Relaxed structures from a DFT study of B on Si's site next to interstitial O in SiC (P63mc); 4H polytype

They can include metastable forms, forms that only their symmetry keeps from distorting, and reference structures, such as a clean host or a free molecule. Many lattices were held, and may come from another functional. Learned potentials proposed many of the starting structures, and made any amorphous part.

A supercell with the defect (1 B, 48 C, 1 O and 47 Si atoms, net moment 1 μB), relaxed in r2SCAN:
97
Lattice="9.2337 5.3311 0 -9.2337 5.3311 0 0 5.3311 10.0772" pbc="T T T"
Si -1.535 2.669 -0.001
Si 1.59 2.658 0.035
Si 0.022 5.375 0.035
C -1.553 2.655 1.903
C 1.563 2.658 1.924
C -6.148 5.333 1.878
C -3.073 5.323 1.881
C 3.08 5.329 1.89
C 6.156 5.326 1.89
C 0.006 5.352 1.928
C -4.613 7.993 1.889
C -1.537 7.994 1.892
C 1.541 8 1.886
C 4.616 7.991 1.887
C 0.002 10.665 1.88
Si 0.001 1.778 2.518
Si -4.614 4.435 2.511
Si -1.536 4.437 2.524
Si 1.545 4.443 2.532
Si 4.619 4.438 2.521
Si -6.142 7.1 2.532
Si -3.079 7.098 2.511
Si 0.006 7.122 2.535
Si 3.078 7.107 2.516
Si 6.153 7.101 2.528
Si -1.535 9.774 2.515
Si 1.548 9.78 2.501
C -1.538 4.436 4.42
C 1.539 4.444 4.422
C -6.157 7.102 4.418
C -3.097 7.091 4.406
C 0.007 7.12 4.428
C 3.077 7.106 4.41
C 6.153 7.097 4.42
C -4.618 9.77 4.418
C -1.527 9.773 4.417
C 1.555 9.781 4.384
C 4.615 9.761 4.403
C 0.001 12.44 4.41
Si -3.086 5.311 5.034
Si -0.002 5.335 5.041
Si 3.073 5.336 5.044
Si -7.697 7.999 5.038
Si -4.633 7.994 5.038
Si -1.562 7.984 5
Si 1.552 8.021 5.02
Si 4.616 7.988 5.037
Si 7.695 7.986 5.042
Si -3.075 10.654 5.042
Si 0.029 10.665 5.015
Si 3.087 10.662 5.034
C -0.015 5.342 6.928
C -1.777 7.857 6.861
C -4.695 7.992 6.921
C 4.615 7.976 6.923
C 1.539 8.103 6.912
C -3.071 10.636 6.928
C 0.106 10.63 6.904
C 6.116 10.597 6.918
C -6.182 10.693 6.93
C 3.098 10.669 6.922
C -1.529 13.287 6.93
C 1.524 13.341 6.924
B 0.339 9.094 7.236
Si -1.605 6.133 7.545
Si -3.187 8.865 7.546
Si 1.576 11.572 7.55
Si 1.5 6.289 7.556
Si 6.151 8.838 7.555
Si -6.198 8.907 7.555
Si 3.104 8.905 7.553
Si -4.619 11.545 7.555
Si -1.497 11.484 7.556
Si 4.61 11.546 7.555
Si -0.007 14.215 7.556
O -0.801 8.499 7.719
C -1.544 6.223 9.436
C 1.541 6.237 9.45
C -3.082 8.877 9.438
C 3.1 8.889 9.45
C -4.607 11.552 9.448
C 1.554 11.568 9.448
C -6.156 8.895 9.45
C 6.165 8.88 9.452
C -1.522 11.542 9.452
C 4.621 11.551 9.451
C 0.003 14.223 9.451
C 0.051 8.913 9.799
Si 0 5.342 10.065
Si -4.616 7.995 10.073
Si -6.149 10.67 10.065
Si -3.068 10.653 10.065
Si 3.085 10.664 10.076
Si 6.159 10.661 10.075
Si -4.604 13.326 10.075
Si -1.531 13.325 10.072
Si 1.545 13.338 10.073

A supercell with the defect (1 B, 48 C, 1 O and 47 Si atoms, net moment 1 μB), relaxed in HSE06:
97
Lattice="9.2337 5.3311 0 -9.2337 5.3311 0 0 5.3311 10.0772" pbc="T T T"
Si 1.592 2.658 0.036
Si 0.022 5.378 0.036
C -1.553 2.656 1.903
C 1.563 2.658 1.924
C -6.148 5.333 1.878
C -3.073 5.323 1.882
C 3.08 5.329 1.891
C 6.156 5.326 1.89
C 0.006 5.352 1.928
C -4.613 7.993 1.889
C -1.537 7.994 1.892
C 1.541 8.001 1.887
C 4.616 7.991 1.887
C 0.002 10.665 1.88
Si 0.001 1.778 2.517
Si -4.614 4.435 2.51
Si -1.536 4.437 2.523
Si 1.545 4.443 2.531
Si 4.619 4.438 2.522
Si -6.142 7.1 2.532
Si -3.079 7.099 2.512
Si 0.006 7.122 2.536
Si 3.078 7.107 2.516
Si 6.153 7.101 2.528
Si -1.535 9.775 2.515
Si 1.548 9.78 2.501
C -1.538 4.436 4.42
C 1.539 4.444 4.422
C -6.157 7.102 4.418
C -3.097 7.091 4.406
C 0.006 7.12 4.429
C 3.077 7.106 4.41
C 6.153 7.097 4.42
C -4.618 9.77 4.418
C -1.527 9.773 4.417
C 1.555 9.781 4.385
C 4.615 9.761 4.403
C 0.001 12.439 4.41
Si -3.086 5.311 5.033
Si -0.002 5.335 5.041
Si 3.073 5.335 5.043
Si -7.697 7.999 5.037
Si -4.633 7.993 5.038
Si -1.563 7.984 5.001
Si 1.552 8.021 5.021
Si 4.616 7.988 5.036
Si 7.695 7.986 5.042
Si -3.075 10.654 5.041
Si 0.029 10.665 5.015
Si 3.087 10.661 5.034
C -0.015 5.341 6.929
C -1.771 7.861 6.865
C -4.696 7.992 6.921
C 4.615 7.976 6.923
C 1.538 8.103 6.913
C -3.071 10.637 6.928
C 0.105 10.629 6.906
C 6.116 10.596 6.917
C -6.183 10.693 6.93
C 3.097 10.668 6.922
C -1.529 13.286 6.93
C 1.523 13.341 6.924
B 0.337 9.093 7.24
Si -1.606 6.133 7.545
Si -3.188 8.864 7.545
Si 1.576 11.572 7.55
Si 1.501 6.289 7.556
Si 6.151 8.837 7.555
Si -6.199 8.907 7.555
Si 3.104 8.905 7.553
Si -4.619 11.545 7.555
Si -1.496 11.484 7.556
Si 4.61 11.546 7.555
Si -0.008 14.215 7.556
O -0.804 8.496 7.712
C -1.544 6.223 9.437
C 1.541 6.237 9.45
C -3.082 8.878 9.438
C 3.1 8.889 9.45
C -4.606 11.552 9.448
C 1.555 11.568 9.449
C -6.155 8.895 9.45
C 6.165 8.88 9.452
C -1.522 11.543 9.452
C 4.621 11.551 9.451
C 0.003 14.223 9.451
C 0.052 8.914 9.797
Si 0 5.342 10.064
Si -4.616 7.995 10.073
Si -1.536 8 10.076
Si -6.149 10.67 10.065
Si -3.068 10.653 10.065
Si 3.085 10.664 10.076
Si 6.159 10.661 10.075
Si -4.603 13.326 10.075
Si -1.531 13.325 10.072
Si 1.545 13.339 10.073

A supercell with the defect (1 B, 48 C, 1 O and 47 Si atoms, net moment 1 μB), relaxed in PBEsol:
97
Lattice="9.2337 5.3311 0 -9.2337 5.3311 0 0 5.3311 10.0772" pbc="T T T"
Si 1.594 2.655 0.026
Si 3.089 5.332 -0.001
Si 0.028 5.372 0.017
C -1.547 2.655 1.893
C 1.561 2.656 1.918
C -6.146 5.33 1.88
C -3.072 5.32 1.88
C 0.008 5.344 1.917
C 3.082 5.328 1.892
C 6.159 5.324 1.891
C -4.612 7.991 1.889
C -1.536 7.991 1.893
C 1.542 7.999 1.888
C 4.616 7.988 1.889
C 0.004 10.662 1.883
Si 0.002 1.776 2.517
Si -4.613 4.433 2.512
Si -1.533 4.434 2.518
Si 1.547 4.44 2.527
Si 4.621 4.436 2.522
Si -6.141 7.097 2.53
Si -3.078 7.095 2.511
Si 0.008 7.117 2.531
Si 3.078 7.106 2.521
Si 6.156 7.1 2.525
Si -1.531 9.772 2.52
Si 1.549 9.777 2.507
C -1.537 4.434 4.416
C 1.541 4.442 4.418
C -6.159 7.1 4.416
C -3.098 7.088 4.406
C 0.006 7.113 4.425
C 3.072 7.106 4.416
C 6.154 7.096 4.418
C -4.618 9.769 4.418
C -1.523 9.77 4.424
C 1.555 9.778 4.392
C 4.616 9.76 4.404
C 0 12.438 4.411
Si -3.085 5.31 5.032
Si -0.001 5.33 5.04
Si 3.074 5.335 5.044
Si -7.697 7.998 5.037
Si -4.634 7.992 5.038
Si -1.561 7.979 5
Si 1.542 8.019 5.032
Si 4.615 7.987 5.037
Si 7.694 7.985 5.042
Si -3.074 10.652 5.042
Si 0.031 10.664 5.027
Si 3.088 10.659 5.036
C -0.009 5.331 6.928
C -1.771 7.85 6.866
C -4.707 7.99 6.92
C 4.608 7.975 6.922
C 1.502 8.101 6.933
C -3.07 10.632 6.927
C 6.119 10.599 6.916
C -6.183 10.697 6.931
C 0.121 10.653 6.918
C 3.099 10.664 6.924
C -1.534 13.286 6.931
C 1.525 13.348 6.922
B 0.336 9.123 7.296
Si -1.594 6.123 7.549
Si -3.196 8.859 7.544
Si 1.499 6.284 7.558
Si 6.148 8.838 7.555
Si -6.201 8.913 7.556
Si 3.092 8.9 7.556
Si -4.617 11.543 7.554
Si -1.494 11.484 7.555
Si 4.612 11.545 7.555
Si 1.589 11.586 7.553
Si -0.009 14.21 7.556
O -0.903 8.633 7.696
C -1.535 6.223 9.437
C -3.085 8.874 9.437
C -4.604 11.551 9.448
C 1.563 11.572 9.449
C 1.545 6.23 9.452
C -6.153 8.895 9.451
C 3.104 8.888 9.45
C 6.168 8.881 9.451
C -1.521 11.541 9.45
C 4.625 11.549 9.451
C 0.004 14.22 9.452
C 0.064 8.911 9.733
Si 0.004 5.338 10.068
Si -1.528 8.005 10.064
Si -6.145 10.667 10.067
Si -3.066 10.65 10.063
Si 6.163 10.661 10.075
Si -4.6 13.325 10.074
Si -1.529 13.323 10.072
Si 1.548 13.339 10.076
Si 4.618 13.324 10.075

A supercell with the defect (1 B, 48 C, 1 O and 47 Si atoms, net moment 1 μB), relaxed in RPBE:
97
Lattice="9.2337 5.3311 0 -9.2337 5.3311 0 0 5.3311 10.0772" pbc="T T T"
Si 1.595 2.655 0.03
Si 0.026 5.375 0.026
C -1.55 2.655 1.898
C 1.563 2.656 1.922
C -6.146 5.331 1.879
C -3.072 5.321 1.88
C 0.007 5.348 1.922
C 3.082 5.328 1.891
C 6.158 5.325 1.891
C -4.612 7.992 1.889
C -1.536 7.992 1.893
C 1.542 7.999 1.887
C 4.616 7.988 1.888
C 0.003 10.663 1.881
Si 0.001 1.777 2.517
Si -4.613 4.434 2.511
Si -1.534 4.435 2.521
Si 1.547 4.441 2.529
Si 4.62 4.437 2.522
Si -6.141 7.097 2.531
Si -3.079 7.096 2.511
Si 0.007 7.119 2.534
Si 3.078 7.106 2.519
Si 6.154 7.1 2.526
Si -1.532 9.773 2.518
Si 1.549 9.778 2.504
C -1.537 4.435 4.417
C 1.54 4.443 4.42
C -6.158 7.1 4.417
C -3.098 7.089 4.405
C 0.006 7.116 4.426
C 3.074 7.106 4.414
C 6.154 7.096 4.419
C -4.618 9.769 4.418
C -1.524 9.772 4.421
C 1.555 9.779 4.388
C 4.616 9.76 4.403
C 0 12.439 4.41
Si -3.085 5.31 5.032
Si -0.001 5.332 5.04
Si 3.074 5.335 5.044
Si -7.697 7.999 5.037
Si -4.633 7.992 5.038
Si -1.562 7.98 4.998
Si 1.546 8.019 5.027
Si 4.616 7.987 5.037
Si 7.694 7.986 5.042
Si -3.075 10.652 5.042
Si 0.031 10.666 5.02
Si 3.088 10.66 5.035
C -0.011 5.334 6.928
C -1.777 7.848 6.86
C -4.704 7.99 6.92
C 4.61 7.975 6.922
C 1.513 8.1 6.926
C -3.069 10.634 6.928
C 0.116 10.648 6.912
C 6.117 10.596 6.916
C -6.183 10.696 6.931
C 3.099 10.665 6.923
C -1.533 13.286 6.931
C 1.524 13.347 6.923
B 0.337 9.116 7.268
Si -1.599 6.124 7.548
Si -3.193 8.86 7.545
Si 1.5 6.285 7.557
Si 6.149 8.837 7.555
Si -6.2 8.911 7.556
Si 3.096 8.901 7.555
Si -4.617 11.543 7.554
Si -1.494 11.484 7.555
Si 4.612 11.545 7.556
Si 1.586 11.582 7.551
Si -0.009 14.212 7.556
O -0.873 8.596 7.714
C -1.538 6.223 9.437
C -3.085 8.874 9.438
C 3.103 8.888 9.45
C -4.604 11.551 9.448
C 1.56 11.57 9.448
C 1.544 6.233 9.45
C -6.154 8.895 9.451
C 6.167 8.88 9.451
C -1.521 11.541 9.45
C 4.624 11.55 9.451
C 0.004 14.221 9.451
C 0.061 8.912 9.766
Si 0.003 5.339 10.066
Si -1.531 8.003 10.069
Si -6.146 10.668 10.066
Si -3.066 10.65 10.063
Si 3.088 10.663 10.076
Si 6.162 10.661 10.075
Si -4.601 13.325 10.074
Si -1.529 13.323 10.072
Si 1.547 13.339 10.074
Si 4.617 13.325 10.075
